First-principles data

Task: estimate the HSE06, as a correction to r2SCAN+rVV10 result for a tetragonal ordered ZnTe0.25Se0.5S0.25(110) slab in I-42m.
Answer: IP_HSE06 6.12 eV and E_vac − E_C (HSE06) 3.60 eV